Computed values

With r2SCAN+rVV10, we obtain for GaMe3 adsorbed on Si(100)-(2×1), with one Br on each dimer atom (adsorbed as the whole molecule, 0.85 per square nanometre) (remark: at best metastable, as a reacted form is lower in r2SCAN+rVV10) a deformation energy of the surface of 0.00 eV, a deformation energy of the adsorbate of 0.01 eV, an interaction energy of the deformed adsorbate and surface of -0.44 eV and a nonlocal dispersion term of the adsorption energy of -0.26 eV.
Calculations on PH₃ precursor or reactant on an unpassivated β-Si₃N₄(101̄0) surface (adsorbed as the whole molecule, 0.76 per square nanometre) with r2SCAN+rVV10 yield a deformation energy of the surface of 0.37 eV, a deformation energy of the adsorbate of 0.19 eV, an interaction energy of the deformed adsorbate and surface of -1.88 eV, a nonlocal dispersion term of the adsorption energy of -0.15 eV, a zero-point energy change on adsorption of 0.09 eV and a highest harmonic wavenumber of the adsorbate of 2499 cm-1.